First-principles data

r2SCAN+rVV10 run on La3ScS6 (R-3) finished: hole mass (in the ab plane) = 3.5 m_e, hole mass (along c) = 3.0 m_e
r2SCAN meta-GGA run on Na7Y2(P3O10)(P2O7)2 (P2/c) finished: energy of formation = -2.67 eV per atom